| compound | space group | system | method | remark | maximum zone-center phonon frequency (no LO-TO splitting) [cm⁻¹] |
|---|---|---|---|---|---|
| AlV2 | Cmcm | under biaxial strain of +2% in the (010) plane | HSE06 | without LO-TO splitting | 383 |
| Si3Ge2Sn | P3m1 | - | r2SCAN | without LO-TO splitting | 474 |
| ZrLi2Cl6 | R-3 | - | HSE06+D3 | without LO-TO splitting | 353 |
| ordered Ba0.5Sr0.25Ca0.25 | F-43m | - | PBEsol | without LO-TO splitting | 113 |
| AuAlOSe | Cmme | - | MACE-MPA-0 (machine-learned potential) | without LO-TO splitting | 498 |
| LaNi2Ga2 | I4/mmm | - | r2SCAN | without LO-TO splitting | 244 |
| Tl2H2I3Br | Fmm2 | under biaxial strain of +1% in the (001) plane, other dimensions fixed | HSE06 | without LO-TO splitting | 1591 |
| Sc2N | P6_3mc | under biaxial strain of +2.4% in the (11-20) plane | r2SCAN | without LO-TO splitting | 455 |
| Ba2Ga2TaNbO10 | P-1 | - | PBEsol | without LO-TO splitting | 872 |
| AlInTe3 | P2_1/m | - | PBEsol | without LO-TO splitting | 385 |
| ordered In0.25Al0.75Sb0.25As0.75 | Pm | lattice parameters set to InGa3SbAs3 values | MACE-MPA-0 (machine-learned potential) | without LO-TO splitting | 328 |
| B5P3AsSb | R3m | shear strain of +5.4% between the [1-100] and [0001] directions | PBEsol | without LO-TO splitting | 797 |